Simulation summary

orthorhombic Eu2Ru3Ge2Si3 [#72] was studied in PBE+U, where its E_f equals -0.5 eV atom⁻¹.
Within GGA-PBEsol, tetragonal WHfO4 [#119] (at 5 GPa) is found to have a lattice parameter along the a axis of 3.993 Å, a cell parameter along the c axis of 8.965 Å, a density ρ of 9.907 g cm⁻³, a mean nearest-neighbor separation of 2.001 Å and an average distance from the Hf site to its 6 nearest neighbors of 2.063 Å.